We ran rev-vdW-DF2 on WOCl₄ on unpassivated, bare Mo(110) (coverage 0.89 per nm², intact) (remark: partly dissociated, with a bond stretched by over 18%; at best metastable, as a reacted form is lower in r2SCAN+rVV10) and found that its shortest adsorbate–surface W–Mo distance is 2.54 Å.